transition-state theory on rev-vdW-DF2//r²SCAN+rVV10 gives the reaction N-[C2H6ClSi]* + MoCl5 → N-MoCl4* + [C2H6ClSi]Cl at a full inhibitor layer of dichlorodimethylsilane (bound by SiMe2Cl2 + H* → SiC2H6Cl* + HCl; 2.6 per nm²) on a-Si3N4 with 4.3 NH2/nm² and 4.3 NH/nm² (1.16 nm² periodic slab, gas held at 10 Pa) (remark: not checked against measurements; from a constrained structure, not a true saddle; its edge-sharing tetrahedra may be unusually reactive; its electronic state is in doubt; one patch of a glass that a learned potential made; the final products' energy is unknown; the slab has a lower form; with estimated vibrations) a log10(net TOF / s⁻¹) at 250 °C, without competing reactions of -31.9, a log10(net TOF / s⁻¹) at 400 °C, without competing reactions of -25.2 and a log10(net TOF / s⁻¹) at 550 °C, without competing reactions of -21.0.
transition-state theory on optB88-vdW//r²SCAN+rVV10 gives the reaction C3H9Si* + H2 → C3H10Si + H* at a full inhibitor layer of hexamethyldisilazane (bound by SiMe3(NHSiMe3) + H* → SiC3H9* + SiC3H11N; 0.7 per nm²) on methylated amorphous SiO2 with 2.8 Si-CH3/nm² and 1.4 OH/nm² (model of SiOCH) (1.45 nm² periodic slab, gas held at 10 Pa) (remark: r2SCAN+rVV10 missed its lab check on layers' densities and losses; one patch of a glass that a learned potential made; the slab may have a lower form) a log10(net TOF / s⁻¹) at 150 °C, without competing reactions of -27.9, a log10(net TOF / s⁻¹) at 250 °C, without competing reactions of -22.1, a log10(net TOF / s⁻¹) at 350 °C, without competing reactions of -18.1 and a log10(net TOF / s⁻¹) at 450 °C, without competing reactions of -15.2.
transition-state theory on r²SCAN+rVV10 predicts that the reaction Mo(C6H6)2 → C12H11Mo* + H* (by C-H scission) at a full inhibitor layer of aniline (bound by aniline → C6H6N* + ½ H2; 2.0 per nm²) on bare W(110) surface (1.48 nm² periodic slab, gas held at 10 Pa) (remark: not checked against measurements; a spectator ligand has slipped on or left its metal; a structure isn't fully relaxed; an unconfirmed saddle; assumes that the H is carried off; other bonds change too; with estimated vibrations) has a log10(net TOF / s⁻¹) at 150 °C, without competing reactions of -1.5, a log10(net TOF / s⁻¹) at 250 °C, without competing reactions of -1.4 and a log10(net TOF / s⁻¹) at 350 °C, without competing reactions of -1.2.
transition-state theory on optB88-vdW//r²SCAN+rVV10 gives the reaction O-H* + ZrCl4 → O-ZrCl3* + HCl on OH-terminated amorphous HfO2 (6.7 OH nm⁻²) (1.19 nm² periodic slab, gas held at 10 Pa) (remark: r2SCAN+rVV10 missed its lab check on sticking probabilities; includes a surface proton's move; one patch of a glass that a learned potential made; with estimated vibrations) a log10(net TOF / s⁻¹) at 150 °C, without competing reactions of 2.8, a log10(net TOF / s⁻¹) at 250 °C, without competing reactions of 4.1, a log10(net TOF / s⁻¹) at 350 °C, without competing reactions of 4.1 and a log10(net TOF / s⁻¹) at 450 °C, without competing reactions of 4.1.